First-principles data

Compound & Space group & Case & Theory & Remark & Result \\
\hline
rhombohedral Sn₄SbP₂ & R3̄m, No. 166 & - & PBEsol & - & bulk modulus B 57 GPa \\
KRuO3 & R-3m & - & HSE06 & - & electronic DOS in a window of about ±0.4 eV centered on the Fermi energy 0.290 states/eV per atom \\
RhCo3Al4 & P4/mmm & - & r²SCAN & - & lattice parameter a 2.868 Å; lattice constant c 11.43 Å \\
K2HgGeSe4 & I-42m & (100) surface, 4.0 Å film & GW (G0W0 from PBEsol) & - & calculated energy gap 4.1 eV \\
NaICl2 & P63/mmc & (11-20) surface, 10.9 Å film & HSE06 & - & surface energy per unit area 0.1 J/m^2 \\
monoclinic Ti₈C₃N₂ & C2/m, No. 12 & - & PET-MAD-S 1.6 (machine-learned potential) & - & atomic volume 12 Å³/atom \\
SrCu2As2 & P4/nmm & - & PBEsol & - & electronic DOS in a window of about ±0.2 eV centered on the Fermi energy 0.338 states/eV per atom \\
orthorhombic TaNbNi(110) slab & Fmmm, No. 69 & 4.2 Å thick layer & HSE06 & - & electronic DOS in a window of about ±0.2 eV centered on the Fermi energy 0.874 states/eV per atom \\
tetragonal gold & I4/mmm, No. 139 & Cd_Au center, substituted fraction x = 1/36 & r2SCAN+SOC & - & electronic DOS in a window of about ±0.4 eV centered on the Fermi energy 0.279 states/eV per atom \\
MnP-type rhodium monoarsenide & - & - & TM & - & electronic DOS in a window of about ±0.2 eV centered on the Fermi energy 0.475 states/eV per atom \\
Cu2C3S3 & P-1 & Ag substituting for Cu (site 3 of 3), 1 in 8 & r²SCAN & doubtful: the average over energy may be far from the value at the Fermi level itself, and can even change the other way & electronic DOS in a window of about ±0.4 eV centered on the Fermi energy 0.192 states/eV per atom \\
hexagonal Mn₃Sn & P6₃/mmc, No. 194 & - & PET-OMat-S (machine-learned potential) & - & formation energy per atom 0.1 eV atom⁻¹ \\
monoclinic GeSi₂(100) slab & P2₁/m, No. 11 & slab thickness 11.0 Å, H-passivated & HISS & - & CBM depth below vacuum 3.3 eV \\
tetragonal SrAg₂GeSi(100) slab & I4mm, No. 107 & 8.7 Å thick layer & LDA & - & calculated energy gap 0.0 eV \\
tetragonal Ba₆SbAsCl₂Br₄ & I4/mmm, No. 139 & - & r²SCAN & - & reciprocal of the direction-averaged inverse hole effective mass 0.354 mₑ; alloy formation enthalpy from the P4/mmm parent compounds Ba₃AsClBr₂ and Ba₃SbClBr₂ -2.519 meV atom⁻¹ \\
orthorhombic Sr₆IrRh & Amm2, No. 38 & - & mTASK & - & electronic DOS in a window of about ±0.4 eV centered on the Fermi energy 0.527 states/eV per atom \\